Simulation summary

MgAl2O4 (Cmcm), Co substituting for Al, 1 in 20 by DFT (r2SCAN) -> substitutional energy 5.61 eV
AsOF (P21), Se substituting for O, 8.33% Se by DD-RSH-CAM+SOC -> calculated maximum gap around the Fermi energy 5.893 eV, calculated highest occupied to lowest unoccupied eigenvalue gap 5.893 eV
SnCaLi(112̄0) slab (P6̄m2, no. 187), 7.3 Å film by DFT (r2SCAN) -> nearest-neighbor distance averaged over all atoms 2.900 Å, slab thickness d between the centres of the outermost atoms 5.776 Å, closest atom–atom distance 2.716 Å
YFrO₂ (P6₃/mmc, no. 194), F replacing O, 1 in 16 by DFT (r2SCAN) -> length of lattice vector a 3.583 Å, lattice parameter c 14.05 Å, average bond length at the dopant site (3 nearest neighbors) 2.471 Å, change in cell volume per atom 1.387 %
CuLiNaF₆(112̄0) slab (P312, no. 149), 10.1 Å film by PBEsol+DMFT -> largest paramagnetic-state d-shell local moment at long times 1.586 Bohr magnetons, largest instantaneous d-electron local moment 1.686 Bohr magnetons
cubic pyrochlore Ta₂Ca₂O₇, Au replacing Ca, 1 in 8 by HSE12s (remark: doubtful) -> calculated maximum gap around the Fermi energy 1.933 eV
AlAu₂Mn (P6₃/mmc, no. 194), neutral Al-on-Mn antisite defect, 32-atom cell, from the pure elements by hybrid DFT (HSE06) (remark: doubtful: it includes the strain energy of another functional's geometry) -> energy of formation 0.22 eV
Pt3Sn4 (C2/m), (001) surface, 16.2 Å film by HSE12s -> calculated energy gap 0.00 eV
YbCs₂Cl₄(100) slab (I4/mmm, no. 139), 10.6 Å film by HISS -> electron affinity (EA) 1.03 eV
HgB24P10As10Sb5 (C2) by DFT (LDA) (remark: doubtful) -> largest atomic spin magnetic moment 0.077 Bohr magnetons
Ag₂AsS₃(010) slab (Imm2, no. 44), 11.4 Å film by DFT (LDA) -> near-Fermi-level density of states (DOS, window half-width ≈ 0.2 eV) 0.371 states/eV per atom
Cr2As (P4/nmm), (100) surface, 5.2 Å film by MS0 (remark: doubtful) -> near-Fermi-level density of states (DOS, window half-width ≈ 0.2 eV) 0.420 states/eV per atom, spin polarization P close to the Fermi level 40.14 %, largest atomic spin magnetic moment 3.460 Bohr magnetons
Cr₂Ti₄C₃N₃ (P3m1, no. 156), neutral Ti-on-Cr antisite defect (next to 3 C and 3 N), 48-atom cell by hybrid DFT (HSE06) -> near-Fermi-level density of states (DOS, window half-width ≈ 0.4 eV) 0.140 states/eV per atom, spin polarization P close to the Fermi level -43.29 %, total magnetic moment per cell 16.72 Bohr magnetons, largest atomic spin magnetic moment 2.532 Bohr magnetons
Y2Al3Si2 (C2/m), (001) surface, 12.9 Å film by hybrid DFT (HSE06) (remark: doubtful: it includes the strain energy of another functional's geometry) -> surface energy per unit area 1.27 J m⁻²
Ba2Pd6GaAl (R-3) by DFT-PBEsol -> near-Fermi-level density of states (DOS, window half-width ≈ 0.2 eV) 0.278 states/eV per atom, Hill shear modulus 22.06 GPa, Hill Young's modulus EH 60.44 GPa, elastic stiffness constant C11 128.1 GPa, elastic stiffness constant C12 57.92 GPa, elastic stiffness constant C13 53.01 GPa
NiPtSi (P4/nmm, no. 129), Ge replacing Si, 1 in 8 by hybrid DFT (HSE06) -> near-Fermi-level density of states (DOS, window half-width ≈ 0.4 eV) 0.102 states/eV per atom
Mg15Rh3CuHg2 (C2/m) by PET-OMAD-S (machine-learned potential) -> formation energy per atom -0.21 eV/atom
In₃GaCo₃ (R3̄m, no. 166) by SevenNet-l3i5 (machine-learned potential) -> Hill shear modulus 34.80 GPa, Hill Young's modulus EH 95.09 GPa, elastic stiffness constant C11 173.2 GPa, elastic stiffness constant C12 90.33 GPa, elastic stiffness constant C13 95.75 GPa, elastic stiffness constant C33 157.2 GPa
4H hexagonal Ag, substitutional Sc dopant (site 2 of 2), 1 in 36 by DFT-PBEsol (remark: doubtful: the k-mesh, or the interpolation on it, may be too coarse) -> near-Fermi-level density of states (DOS, window half-width ≈ 0.4 eV) 0.304 states/eV per atom
TaMoRh3Co3 (P-6m2), neutral Co-on-Rh antisite, 24-atom cell by DFT (r2SCAN) (remark: doubtful) -> total magnetic moment per cell 10.09 Bohr magnetons
Au2Sn (I4/mmm), (110) surface, 13.1 Å film by r2SCAN+SOC (remark: doubtful: it includes the strain energy of another functional's geometry) -> surface energy per unit area 0.47 J m⁻²
Mg5NiRh5P (P1), far pair by DFT-PBEsol (remark: doubtful: the reference from which the result counts may be unsound) -> defect–defect interaction energy (negative if attractive) 0.097 eV
PdLa₃(110) slab (Cmcm, no. 63), 11.0 Å film by DFT-PBEsol -> near-Fermi-level density of states (DOS, window half-width ≈ 0.4 eV) 1.403 states/eV per atom
Ta4Mo (I4/m) by r2SCAN+D3(BJ) -> formation energy per atom -0.10 eV/atom